transition-state theory on rev-vdW-DF2//r²SCAN+rVV10 predicts that the reaction SiH3CH3(g) → SiH3* + CH3* (dissociative adsorption) at neighbouring atoms of two dimers in one row (bare Ge and bare Ge) on hydrogen-passivated (2×1) reconstruction of the silicon (001) surface, outside the reaction site (2.36 nm² cell) (remark: r2SCAN+rVV10 missed its lab check on barriers) has a log10 r (r in s⁻¹ per free site), from the gas phase at 1 Torr and 400 °C of -3.7, a log10 r (r in s⁻¹ per free site), from the gas phase at 1 Torr and 600 °C of -2.4, a log10 r (r in s⁻¹ per free site), from the gas phase at 1 Torr and 800 °C of -1.6, a log10 r (r in s⁻¹ per free site), from the gas phase at 1 Torr and 1000 °C of -1.0, a log10(k/s⁻¹) from the adsorbed state at 400 °C of 3.0 and a log10(k/s⁻¹) from the adsorbed state at 600 °C of 5.0.

transition-state theory on HSE06-D3(BJ)//r²SCAN+rVV10 gives the etch step ClF3(g) → ClF (near the surface, with no covalent bond to it) + 2 F (together on the site's own Si), with the surface's Si-Si (the named bond) parted (the first reaction of ClF3 near the Si-Si back bond of (*Si)3SiF) on Si(111) covered by 1 ML F (one per top Si atom) (1.15 nm² cell) (remark: r2SCAN+rVV10 missed its lab check on barriers; a structure isn't fully relaxed; another bond may react more easily) a log10 r (r in s⁻¹ per free site) from the gas phase at 1 Torr, 25 °C of -2.6, a log10 r (r in s⁻¹ per free site) from the gas phase at 1 Torr, 250 °C of -0.6, a log10 r (r in s⁻¹ per free site) from the gas phase at 1 Torr, 600 °C of 0.6 and a log10(k/s⁻¹) from the adsorbed state at 25 °C of 7.3.

transition-state theory on r²SCAN+rVV10 gives the etch step (*C)3SiH + HF(g) → (*C)3SiF + H2(g) (HF replacing H) on H-terminated 4H-SiC(0001) (one H per surface Si atom) (0.98 nm² cell) (remark: this method missed its lab check on barriers; on the hexagonally stacked one of this polytype's two terraces) a log₁₀ of the barrier-crossing rate (s⁻¹ per free site) from the gas phase at 25 °C and 1 Torr of -18.8, a log₁₀ of the barrier-crossing rate (s⁻¹ per free site) from the gas phase at 250 °C and 1 Torr of -9.3, a log₁₀ of the barrier-crossing rate (s⁻¹ per free site) from the gas phase at 600 °C and 1 Torr of -4.2 and a log10(k/s⁻¹) for barrier crossing from the adsorbed state at 25 °C of -12.0.

transition-state theory on rev-vdW-DF2//r²SCAN+rVV10 gives the etch step (*Ge)(*GeH)2GeH + H2O(g) → (*Ge)(*GeH)2Ge(OH) + H2(g) (H2O replacing H) on Ge(110) with a monolayer of H (one on each outermost Ge atom) (1.36 nm² cell) (remark: r2SCAN+rVV10 missed its lab check on barriers) a log₁₀ of the barrier-crossing rate (s⁻¹ per free site) from the gas phase at 25 °C and 1 Torr of -21.6, a log₁₀ of the barrier-crossing rate (s⁻¹ per free site) from the gas phase at 250 °C and 1 Torr of -11.3, a log₁₀ of the barrier-crossing rate (s⁻¹ per free site) from the gas phase at 600 °C and 1 Torr of -5.6 and a log10(k/s⁻¹) for barrier crossing from the adsorbed state at 25 °C of -15.1.